Simulation summary

crystal; symmetry; system; functional; remark; result
Ti₂NbCN₂; I4mm; (110) surface plane, 8.6 Å thick layer; WC; -; density of states within about 0.2 eV of the Fermi level 0.395 states/eV per atom
Al2NP; R3m; Sn substituting for P, 1 in 7; r²SCAN+D3(BJ); -; "lattice constant a 3.345 Å; lattice constant c 18.18 Å; mean distance from the doped site to its 4 nearest neighbours 2.625 Å; change in volume per atom -1.438 %"
Mg₃Au; P31m; Au-site Ni, on 1 of 18 sublattice sites; PBEsol; -; density of states within about 0.4 eV of the Fermi level 0.301 states/eV per atom
MgYPd₅P₂; P4/mmm; Pd-site Co (14-fold site), on 1 of 20 sublattice sites; MACE-MPA-0 (machine-learned potential); -; substitution energy 1.60 eV
Y3CBi; P63/mmc; (10-10) surface, 11.7 Å film; HSE06; -; theoretical band gap 0.00 eV
α-PbO2-type tin dioxide; -; Sn-site Ca, on 1 of 8 sublattice sites; HSE06; doubtful: it includes the strain energy of another functional's geometry; substitution energy 2.39 eV
V₂TiMoS₈; Pmm2; -; SCAN+rVV10; -; "density of states within about 0.4 eV of the Fermi level 0.360 states/eV per atom; spin polarisation near the Fermi level 21.87 %; largest spin moment on one atom 0.921 μB"
BaSrCuSb; F4̄3m; -; PBEsol; -; median energy of the optical transitions 0.750 eV